slab model of the monoclinic HfO₂ (011) surface (P21/c, free-standing, 3 cation layers), clean surface by LDA on r²SCAN+rVV10 geometries (remark: not checked against measurements) -> surface energy (mean of both faces) 1.99 J/m², energy with respect to the bulk monoclinic (P21/c) phase 1546.2 meV per cation, absolute vacuum-level difference between the two surfaces 0.60 eV